* abstraction Al(CH3)3(g) + OH(g) → Al(CH2)(CH3)2(g) + H2O(g): r2SCAN-D4//ωB97X-D3(BJ) enthalpy of reaction at 298 K -84.3 kJ/mol
* quartz (silica) (space group #154), C–C complex (C_O–C_O), charge -1, C1 symmetry, local vibrational mode: the 2nd highest of 2, shared by the defect's C and C, in a phonon gap: DFT (r2SCAN) (remark: its lab check passed, but had no case like this) isotopic shift Δν in the harmonic approximation (³⁰Si relative to ²⁸Si at a site 1.80 Å from the C of the defect) -4.3 cm-1